A phosphorus-on-sulfur substitution in AlLuS3 in No. 62 was studied in r2SCAN, against HSE06's band edges, where its donor energy level below the bottom of the conduction band equals 3.21 eV, its acceptor ionization energy of the dopant equals 1.40 eV and its energy separation between the deepest defect level and the nearest band edge equals 1.40 eV.

Within r2SCAN, against HSE06's band edges, interstitial H in Y2ZrSe5 in Pnma is found to have a donor energy level below the bottom of the conduction band of 0.72 eV, an acceptor energy level E_A measured from the top of the valence band of 0.90 eV and an energy separation between the deepest defect level and the nearest band edge of 0.72 eV.

Within r2SCAN, against HSE06's band edges, P on S's site in InAlS3 in P61 is found to have a donor energy level below the bottom of the conduction band of 2.45 eV, an acceptor energy level E_A measured from the top of the valence band of 1.60 eV and an energy separation between the deepest defect level and the nearest band edge of 1.60 eV.

Interstitial H in Na2Po in Fm-3m was studied in r2SCAN+rVV10, against HSE06's band edges, where its donor energy level below the bottom of the conduction band equals 0.51 eV, its interstitial hydrogen acceptor energy E_A − E_V equals 1.48 eV and its energy separation between the deepest defect level and the nearest band edge equals 0.51 eV.

Hydrogen in an interstitial position in PdSeO4 (palladium(II) selenate) in No. 15 was studied in r2SCAN, against HSE06's band edges, where its donor energy level below the bottom of the conduction band equals 2.16 eV, its interstitial hydrogen acceptor energy E_A − E_V equals 3.31 eV and its energy separation between the deepest defect level and the nearest band edge equals 1.14 eV.

Within r2SCAN, against HSE06's band edges, a nitrogen-on-oxygen substitution in Ta3AgO8 in No. 15 is found to have a donor energy level below the bottom of the conduction band of 3.20 eV, a dopant acceptor ionization energy E_A − E_V of 1.10 eV and an energy separation between the deepest defect level and the nearest band edge of 1.10 eV.

Within r2SCAN+rVV10, against HSE06's band edges, hydrogen in an interstitial position in ZrIn2I6 in No. 14 is found to have a donor energy level below the bottom of the conduction band of 1.05 eV, an interstitial hydrogen acceptor energy E_A − E_V of 0.81 eV and an energy separation between the deepest defect level and the nearest band edge of 0.81 eV.

A sulfur-on-chlorine substitution in K2HfCl6 (potassium hexachlorohafnate(IV)) in No. 87 was studied in r2SCAN+rVV10, against HSE06's band edges, where its donor energy level below the bottom of the conduction band equals 3.53 eV, its acceptor energy level E_A measured from the top of the valence band equals 2.43 eV and its energy separation between the deepest defect level and the nearest band edge equals 2.43 eV.

Within r2SCAN, against HSE06's band edges, hydrogen in an interstitial position in Al2Ca3P4 in No. 15 is found to have a donor energy level below the bottom of the conduction band of 0.79 eV, an acceptor energy level E_A measured from the top of the valence band of 1.14 eV and an energy separation between the deepest defect level and the nearest band edge of 0.79 eV.

An antimony-on-tellurium substitution in Ba2Rb2Te3 in No. 199 was studied in r2SCAN, against HSE06's band edges, where its donor energy level below the bottom of the conduction band equals 2.45 eV, its acceptor energy level E_A measured from the top of the valence band equals 1.42 eV and its energy separation between the deepest defect level and the nearest band edge equals 1.42 eV.

Within r2SCAN+rVV10, against HSE06's band edges, S on Cl's site in rhombohedral CsGeCl3 in R3m is found to have a donor energy level below the bottom of the conduction band of 2.43 eV.

Within r2SCAN, against HSE06's band edges, hydrogen in an interstitial position in LaNaSiSe4 in No. 40 is found to have a donor energy level below the bottom of the conduction band of 1.27 eV, an acceptor energy level E_A measured from the top of the valence band of 1.53 eV, an energy separation between the deepest defect level and the nearest band edge of 1.27 eV and a formation energy of H_i⁺ at the VBM relative to H2 gas of 0.39 eV.